Simulation summary

When cubic LiCaNi4 (space group F-43m) is calculated with r2SCAN, the V/N is 14 Å³ per atom.
We ran r2SCAN on tetragonal HfAu2 (space group I4/mmm) (spin-restricted) and found that its crystal density is 17.27 g/cc, its cohesive energy Ec is 5.00 eV/atom and its electronic DOS g(EF) is 0.53 per eV per atom.